DFT results

At the PBE0-D3(BJ) level, the gas-phase reaction HfCl4(PH3) → HfCl4 + PH3 shows a length of the Hf-P bond to the dissociating ligand before dissociation of 2.849 Å, a total bond order to the leaving ligand (Wiberg-Mayer analysis) of 0.37, a relaxed force constant of the dissociating bond of 50 N/m, a sum of Bader atomic charges over the leaving ligand in the reactant of 0.09 e and a D<sub>e</sub> to unrelaxed fragments of 79 kJ mol⁻¹.
According to PBE0-D3(BJ), the gas-phase reaction HfF4(PH3) → HfF4 + PH3 has a length of the Hf-P bond to the dissociating ligand before dissociation of 2.951 Å, a total bond order to the leaving ligand (Wiberg-Mayer analysis) of 0.31, a relaxed force constant of the dissociating bond of 38 N/m, a sum of Bader atomic charges over the leaving ligand in the reactant of 0.10 e and a D<sub>e</sub> to unrelaxed fragments of 66 kJ mol⁻¹.
According to PBE0-D3(BJ), the gas-phase reaction Hf(OMe)4(PMe3) → Hf(OMe)4 + PMe3 has a length of the Hf-P bond to the dissociating ligand before dissociation of 2.836 Å, a total bond order to the leaving ligand (Wiberg-Mayer analysis) of 0.34, a relaxed force constant of the dissociating bond of 55 N/m, a sum of Bader atomic charges over the leaving ligand in the reactant of 0.11 e and a D<sub>e</sub> to unrelaxed fragments of 95 kJ mol⁻¹.